Computed values

A F dopant on an O site adjacent to a F dopant on an O site in alpha-quartz GeO2 (space group P3_121, no. 152) (charge -1, spin 1/2, about C1 symmetry, nucleus: Ge with 3 O at 1.81 to 1.82 Å and 1 Ge at 2.67 Å, 2.67 Å from the atom with the most spin) was studied in PBEsol on HSE06 geometries (remark: this charge is never the stable one; the isotropic part lacks core polarization), where its isotropic ⁷³Ge hyperfine constant equals -566 MHz and its ⁷³Ge anisotropic hf coupling A_aniso (A∥ = A_iso + 2A_aniso) equals -7.44 MHz.

Ga on Ge's site next to a vacancy of Ge in diamond-cubic Ge (space group Fd-3m) (at the measured lattice, charge 0, spin 1/2, about Cs symmetry, nucleus: Ge with 4 Ge at 2.45 to 2.47 Å, 4.15 Å from the atom with the most spin) was studied in DD-PBE0 on HSE06 geometries (remark: sensitive to the k-mesh; rough, as it's sensitive to the k-mesh; the isotropic part lacks core polarization), where its isotropic ⁷³Ge hyperfine constant equals -13.6 MHz and its ⁷³Ge anisotropic hf coupling A_aniso (A∥ = A_iso + 2A_aniso) equals -1.71 MHz.